PBEsol gives Ge$_{5}$Si$_{2}$C (Cmm2) (at 4 gigapascals) a frequency of the lowest Γ-point optical mode (negative values denote imaginary frequencies) of 75.75 cm-1.